Computed values

niobium arsenide [I4₁md, tetragonal], (110) face, film thickness 4.8 Å by MACE-MPA-0 (machine-learned potential) => surface energy σ 1.42 J/m²
MgZn₂O₃ [Imm2, orthorhombic], (010) face, film thickness 9.7 Å by PBEsol => surface energy σ 1.07 J/m²
TiGe2O6 [C2], (001) surface, 5.9 Å film by PBE => ionisation energy 7.78 eV
tungsten disulfide, neutral S-on-W antisite defect (S(W)) in a sheet, 36-atom simulation cell by GFN1-xTB (tight binding) (remark: doubtful) => calculated widest DOS gap near the Fermi level EF 0.688 eV
TiPtSi2 [Pm], neutral Pt-on-Ti antisite (site 2 of 4), 32-atom cell, from the pure elements by PBE (remark: doubtful: it includes the strain energy of another functional's geometry) => formation energy -0.87 eV
Ti₅AlSiC₃ [R3m, rhombohedral], neutral Al-on-Si antisite defect (Al(Si)), 40-atom simulation cell by PBEsol => N(E) within ~0.4 eV of EF 0.328 states/eV per atom
RuRh [R3̄m, rhombohedral], (112̄0) face, film thickness 5.3 Å by PBEsol => N(E) within ~0.2 eV of EF 1.517 states/eV per atom
Li₃Ag₂ [P4/mmm, tetragonal], (110) face, film thickness 4.5 Å by PET-OMAD-S (machine-learned potential) => surface energy σ 0.63 J/m²
MoSnSi [P3₂12, trigonal], Al-on-Sn substitution (Al(Sn)), site fraction 1/9 by r2SCAN => substitutional energy -1.58 eV
NaCl-type hafnium carbide by r2SCAN => N(E) within ~0.4 eV of EF 0.121 states/eV per atom
α-vanadium pentoxide [Pmmn, orthorhombic] by HSE06 => calculated band gap 3.28 eV; vs experimental value: band gap 2.2 eV
ThCu2Ge2 [I4/mmm] by PET-MAD-S 1.6 (machine-learned potential) => lowest q = 0 optical phonon frequency ν_opt (minus sign if imaginary) -37.71 cm^-1